BaCa5Te6 (C2/m), K on Ba's site / r2SCAN+rVV10 with HSE06 band edges / acceptor ionization energy (0/−) 0.05 eV / (0/−) thermodynamic transition level below the conduction band edge 2.21 eV
cubic ZnIn2S4, antisite indium on the zinc sublattice / hybrid DFT (HSE06) / (+/0) thermodynamic transition level above the valence band edge 2.35 eV / donor ionization energy (+/0) 0.01 eV
BaSr3O4 (Cmmm), V on Sr's site, site 2b at 0.5 0 0 / hybrid DFT (HSE06) / (3+/2+) thermodynamic transition level above the valence band edge 1.52 eV / (3+/2+) thermodynamic transition level below the conduction band edge 2.65 eV / (2+/+) thermodynamic transition level above the valence band edge 2.54 eV / (2+/+) thermodynamic transition level below the conduction band edge 1.62 eV / (+/0) thermodynamic transition level above the valence band edge 3.19 eV / donor ionization energy (+/0) 0.98 eV
T2-MgAl2C2 (P-3m1, no. 164), vacancy on the carbon sublattice / DD-RSH-CAM / (−/2−) thermodynamic transition level above the valence band edge 2.24 eV / (−/2−) thermodynamic transition level below the conduction band edge 0.39 eV